Computed values

When the (110) surface of Gd2Ge2O7 (space group C2/m) (11.1 Å film) is calculated with PBEsol, the electron affinity is 3.20 eV. When monoclinic ordered In₀.₈Ga₀.₂As₀.₈Sb₀.₂(010) (space group Cm) (4.3 Å thick film) is calculated with r2SCAN, the electron affinity is 3.52 eV. When rhombohedral ordered AlP₀.₂Sb₀.₈(112̄0) (space group R3m) (8.5 Å thick film) is calculated with HISS, the electron affinity is 4.02 eV. We ran HLE16 on monoclinic Na₂HOBr(010) (space group P2₁/m) (3.7 Å thick film) and found that its electron affinity is 2.05 eV. When monoclinic Tl₅BiTe₄(100) (space group C2/m) (9.6 Å thick film) is calculated with HSE06, the electron affinity is 3.07 eV. When orthorhombic Ba₄AsBr₅(100) (space group Immm) (9.7 Å thick film) is calculated with PBEsol, the electron affinity is 2.07 eV. When orthorhombic K₂LiGaAs₂(110) (space group Cmce) (4.8 Å thick film) is calculated with GAM, the electron affinity is 2.16 eV. We ran optPBE-vdW on monoclinic MgCu₂SiSe₃Te(010) (space group Cm) (16.3 Å thick film) and found that its electron affinity is 4.22 eV. We ran HSE12 on a film, in (010) orientation, of BeHg₄Te₅ (slab thickness of about 9 Å, indexed in the ordered cell, Te atoms nearest the surface replaced with S) and found that its electron affinity is 4.42 eV. When a film, in (100) orientation, of diiron trioxide (approximately 10 Å thick, with V on the outermost Fe sites) is calculated with r2SCAN (remark: doubtful), the electron affinity is 4.69 eV. When tetragonal Ga₂SiSe(110) (space group I4̄2d) (8.0 Å thick film) is calculated with HISS, the electron affinity is 3.90 eV. We ran r2SCAN on rhombohedral KBiSSe(112̄0) (space group R3m) (4.2 Å thick film) and found that its electron affinity is 2.11 eV. We ran HSE06 on the (100) surface of avogadrite (potassium borofluoride) (space group Pnma) (13.0 Å thick film) and found that its electron affinity is 0.52 eV. When a 2D form of trigonal Ac₂SiBr₂ (space group P3̄m1) (thickness of 3 layers) is calculated with rev-vdW-DF2, the electron affinity is 4.37 eV. When the (100) surface of HgC4N2H4Br2 (space group C2/m) (17.9 Å film) is calculated with LDA, the electron affinity is 4.20 eV. When orthorhombic ordered Si₁.₅Ge₀.₅C(100) (space group Pmn2₁) (9.3 Å thick film) is calculated with HSE06, the electron affinity is 4.59 eV.